Task: estimate the r2SCAN result for a neutral Cu-site vacancy (V<sub>Cu</sub>) (5-fold site) in lanthanum copper phosphide (La<sub>2</sub>Cu<sub>2</sub>P<sub>3</sub>) (P-1) (28-atom host supercell).
Answer: average DOS within approximately ±0.4 eV of the Fermi level 0.365 states/eV per atom

Task: estimate the r2SCAN result for the (001) facet of iridium platinum germanide (IrPtGe<sub>2</sub>) (P2<sub>1</sub>/m) (6.2 Å thin film).
Answer: surface energy γ 1.42 J m-2

Q: What does PBEsol give for the (110) facet of Ti<sub>8</sub>Ir<sub>2</sub>Ga intermetallic (C2/m) (8.2 Å thin film)?
A: The surface energy γ is 2.16 J m-2.

Task: estimate the LAK result for MnMg<sub>2</sub>I<sub>3</sub>Br<sub>3</sub> (P1).
Answer: net spin moment 0.56 μB per atom

Q: What does HSE06 give for the (11-20) facet of trigonal lithium hexafluorozirconate (5.0 Å thin film)?
A: The E<sub>vac</sub> − E<sub>VBM</sub> is 10.18 eV.

Task: estimate the PBEsol result for a neutral Au-on-Pt antisite (next to 2 Au and 10 Pt) in Pt8Au (I4/mmm) (27-atom cell, Pt-rich).
Answer: E<sub>form</sub> -0.19 eV

Task: estimate the PET-MAD-S 1.6 (machine-learned potential) result for neutral interstitial La (La<sub>i</sub>) in lanthanum platinum antimonide (LaPtSb) (P6<sub>3</sub>mc) (relative to the pure elements, supercell of 24 atoms).
Answer: E<sub>form</sub> 1.71 eV

Q: What does PBEsol give for strontium manganese fluoride (SrMnF<sub>6</sub>) (R-3m)?
A: The computed largest gap near E<sub>F</sub> is 2.240 eV and the computed HOMO-LUMO energy gap ΔE<sub>HL</sub> is 2.240 eV.

Q: What does WC give for lanthanum lutetium oxide (LaLuO<sub>3</sub>) (R-3)?
A: The V/N is 15.3 Å³/atom.

Q: What does PBEsol give for the (11-20) surface of InGaO2 (R-3m) (4.5 Å film)?
A: The surface energy γ is 1.30 J m-2.

Q: What does PBEsol give for a neutral Cd-site vacancy (V<sub>Cd</sub>) (site 2 of 2) in magnesium cadmium zinc oxide (Mg<sub>2</sub>CdZnO<sub>4</sub>) (Pm) (relative to the pure elements, supercell of 32 atoms)?
A: The E<sub>form</sub> is 5.02 eV.

Task: estimate the LDA result for vanadium-site Cr (Cr<sub>V</sub>) (site 2 of 2) in InV<sub>4</sub>C<sub>2</sub>As (P-6m2) (substituted fraction x = 1/16) (remark: doubtful: it includes the strain energy of another functional's geometry).
Answer: energy of substitution 0.89 eV